Simulation summary

PbCd3Se2S2 (C2)
functional: SevenNet-0+D3(BJ) (machine-learned potential)
average volume per atom: 29 Å3/atom

Bi$_{2}$OS$_{2}$ (P4/nmm, no. 129), +3% biaxial strain in the (110) plane
functional: rVV10
average volume per atom: 24 Å3/atom

LiSe$_{8}$ (P-1, no. 2)
functional: DFT (LDA)
average volume per atom: 24 Å3/atom

ZrCu$_{2}$P$_{2}$ (P-3m1, no. 164), +4.5% uniaxial strain along [0001]
functional: DFT (LDA)
average volume per atom: 15 Å3/atom